First-principles data

crystal, symmetry, system, theory, result
orthorhombic In5Sb, "Cmmm, #65", antimony-121 Mössbauer spectra, r2SCAN meta-GGA, isomer shift against InSb (Sb) -2.18 mm/s; quadrupole coupling (Sb) -7.27 mm/s; field gradient Vzz (Sb) 16.6 ×10²¹ V/m²; field gradient's asymmetry (Sb) 0.54
Mg16IrAl12, R3m, -, r2SCAN meta-GGA, nearest neighbours (Mg–Ir) 2.57 Å; nearest neighbours (Al–Al) 2.60 Å; nearest neighbours (Mg–Al) 2.85 Å; nearest neighbours (Mg–Mg) 2.92 Å
tetragonal Ca2Au3Zn4Ge, "P-4m2, #115", -, r2SCAN meta-GGA, interband ε2 (0.5 eV) 116; interband ε2 (0.75 eV) 43; interband ε2 (1 eV) 41; interband ε2 (1.25 eV) 29; interband ε2 (1.5 eV) 24; interband ε2 (2 eV) 18
MgSbO2Br, P21/m, -, r2SCAN+rVV10, electron mass (along b) 0.67 m_e; electron mass (at 8° from [10−1]) 1.1 m_e; electron mass (at 19° from [101]) 6.3 m_e